polar orthorhombic (Pca21) ZrO2 with La on 6.25% of the cation sites and Ta on 6.25% of the cation sites, biaxially strained (+2%) (001) film, one Zr28La2Ta2O64 special quasi-random supercell, monodomain state, direction 1 the long axis and direction 3 the polar axis, with P measured from fluorite; r2SCAN+rVV10 (remark: not checked against measurements); piezoelectric charge constant d33,f of a clamped film, perpendicular to the film plane -8.23 pm/V
wurtzite GaN containing 16.7 at.% lutetium relative to total cations, (0001) growth plane, -3% biaxial strain, one quasi-random Ga40Lu8N48 simulation cell, free of domain walls; GGA-PBEsol (remark: the same calculation in r2SCAN+rVV10 missed its lab check); piezoelectric charge constant d33,f of a clamped film, perpendicular to the film plane 1.58 pm/V
Hf0.5Zr0.5O2 (polar orthorhombic Pca2₁) doped with Ga on 6.25% of the cation sublattice and charge-balanced by vacancies on 1.56% of O sites, biaxially strained (0%) (111) film, one Hf15Zr15Ga2O63 special quasi-random supercell, monodomain state, direction 1 the long axis and direction 3 the polar axis, with P measured from fluorite; GGA-PBEsol (remark: not checked against measurements); piezoelectric charge constant d33,f of a clamped film, perpendicular to the film plane -3.04 pm/V
wurtzite ZnO with Mg on 50% of the cation sites, (0001) film at +3% biaxial strain, one quasi-random Zn24Mg24O48 cell, single domain; GGA-PBEsol (remark: the same calculation in r2SCAN+rVV10 missed its lab check); piezoelectric charge constant d33,f of a clamped film, perpendicular to the film plane 27.77 pm/V
polar orthorhombic (Pca21) HfO2 with Ba on 6.25% of the cation sites and compensating vacancies on 3.12% of the O sites, (001) film at +2% biaxial strain, one quasi-random Hf30Ba2O62 cell, single domain, axis 1 the long one and 3 along the polarization as counted from fluorite; GGA-PBEsol (remark: not checked against measurements); piezoelectric charge constant d33,f of a clamped film, perpendicular to the film plane -7.43 pm/V
wurtzite AlN with Zn on 16.7% of the cation sites and Ti on 16.7% of the cation sites, (0001) film at +1% biaxial strain, one quasi-random Al32Zn8Ti8N48 cell, single domain; r2SCAN meta-GGA (remark: the same calculation in r2SCAN+rVV10 missed its lab check); piezoelectric charge constant d33,f of a clamped film, perpendicular to the film plane 6.72 pm/V
wurtzite AlN containing 33.3 at.% scandium relative to total cations, (0001) growth plane, -1% biaxial strain, one quasi-random Al32Sc16N48 simulation cell, free of domain walls; GGA-PBEsol (remark: not checked against measurements); piezoelectric charge constant d33,f of a clamped film, perpendicular to the film plane 10.71 pm/V
HfO2 (polar orthorhombic Pca2₁) doped with Ba on 3.12% of the cation sublattice and charge-balanced by vacancies on 1.56% of O sites, biaxially strained (0%) (111) film, one Hf31BaO63 special quasi-random supercell, monodomain state, direction 1 the long axis and direction 3 the polar axis, with P measured from fluorite; r2SCAN meta-GGA (remark: not checked against measurements); piezoelectric charge constant d33,f of a clamped film, perpendicular to the film plane -2.63 pm/V
wurtzite AlN containing 41.7 at.% scandium relative to total cations, (0001) growth plane, -3% biaxial strain, one quasi-random Al28Sc20N48 simulation cell, free of domain walls; r2SCAN+rVV10 (remark: not checked against measurements); piezoelectric charge constant d33,f of a clamped film, perpendicular to the film plane 6.32 pm/V
wurtzite GaN with Mg on 8.33% of the cation sites and Zr on 8.33% of the cation sites, (0001) film at -2% biaxial strain, one quasi-random Ga40Mg4Zr4N48 cell, single domain; DFT-LDA (remark: the same calculation in r2SCAN+rVV10 missed its lab check); piezoelectric charge constant d33,f of a clamped film, perpendicular to the film plane 2.72 pm/V
polar orthorhombic (Pca21) ZrO2 with Ba on 6.25% of the cation sites and W on 6.25% of the cation sites, mechanically free, single Zr28Ba2W2O64 SQS, monodomain, long axis as 1, polarization as 3, sign of P taken from the fluorite reference; HSE06 hybrid DFT (remark: not checked against measurements; the polar phase is strongly distorted; functionals disagree widely); d33,f with in-plane substrate clamping, along c -12.41 pm/V
polar orthorhombic (Pca21) HfO2 with Si on 6.25% of the cation sites, (111) film at +2% biaxial strain, one quasi-random Hf30Si2O64 cell, single domain, axis 1 the long one and 3 along the polarization as counted from fluorite; GGA-PBEsol (remark: not checked against measurements; the polar phase is strongly distorted); piezoelectric charge constant d33,f of a clamped film, perpendicular to the film plane 0.98 pm/V
wurtzite AlN containing 33.3 at.% lanthanum relative to total cations, (0001) growth plane, -1% biaxial strain, one quasi-random Al32La16N48 simulation cell, free of domain walls; r2SCAN+rVV10 (remark: this method missed its lab check); piezoelectric charge constant d33,f of a clamped film, perpendicular to the film plane 4.06 pm/V
ZrO2 (polar orthorhombic Pca2₁) doped with Er on 6.25% of the cation sublattice and charge-balanced by vacancies on 1.56% of O sites, biaxially strained (0%) (001) film, one Zr30Er2O63 special quasi-random supercell, monodomain state, direction 1 the long axis and direction 3 the polar axis, with P measured from fluorite; GGA-PBEsol (remark: not checked against measurements); piezoelectric charge constant d33,f of a clamped film, perpendicular to the film plane -3.83 pm/V
Y-doped wurtzite Zn0.67Mg0.33O with Y on 12.5% of cation sites and charge-compensating vacancies on 6.25% of cation sites, zero stress, one Zn23Mg16Y6O48 special quasirandom structure (SQS), single-domain; DFT-LDA (remark: the same calculation in r2SCAN+rVV10 missed its lab check); d33,f with in-plane substrate clamping, along c 10.59 pm/V
wurtzite GaN containing 16.7 at.% yttrium relative to total cations, (0001) growth plane, +1% biaxial strain, one quasi-random Ga40Y8N48 simulation cell, free of domain walls; r2SCAN meta-GGA (remark: the same calculation in r2SCAN+rVV10 missed its lab check); piezoelectric charge constant d33,f of a clamped film, perpendicular to the film plane 5.61 pm/V